Simulation summary

DFT-HSE06 run on monoclinic hafnia, point defect C_i, lowest formation energy configuration for each q (remark: not checked against measurements) finished: relaxation volume in charge state +1 with the Fermi level at the valence band maximum = 3.5 Å3, relaxation volume at charge +1, Fermi level at the bottom of the conduction band = 3.6 Å3
DFT-HSE06 run on 4H-silicon carbide [#186], Cl_C-F_i associate, lowest formation energy configuration for each q (remark: not checked against measurements) finished: relaxation volume in charge state +1 with the Fermi level at the valence band maximum = 18.9 Å3, relaxation volume at charge +1, Fermi level at the bottom of the conduction band = 19.3 Å3, ∂E^f/∂ε_biax, (001) plane, tensile ε > 0, q = +1, EF = VBM = -504 meV/%, dE_f/dε for uniaxial stress ∥ [100] (ε > 0 in tension, q = +1, EF = E_VBM, min. over orientations) = -223 meV/%, max ∂E_form/∂ε for [100] uniaxial stress, tension positive, maximum taken over orientations, charge state q = +1, εF = VBM = -177 meV/%
DFT-HSE06 run on diamond cubic Si [Fd-3m], interstitial F next to interstitial F, in its lowest form at each charge (remark: the pair may not be bound) finished: relaxation volume in charge state +2 with the Fermi level at the valence band maximum = 26.1 Å3, relaxation volume at charge +2, Fermi level at the bottom of the conduction band = 20.4 Å3, (dE_f/dε_∥)_min over orientations, (001) biaxial strain, tension positive, q = +2, EF = E_VBM = -202 meV/%, max. slope of formation energy vs. (001) biaxial tensile strain across orientational variants of the defect, q = +2, EF = VBM = -199 meV/%, dE_f/dε for uniaxial stress ∥ [110] (ε > 0 in tension, q = +2, EF = E_VBM, min. over orientations) = -169 meV/%, max ∂E_form/∂ε for [110] uniaxial stress, tension positive, maximum taken over orientations, charge state q = +2, εF = VBM = -17 meV/%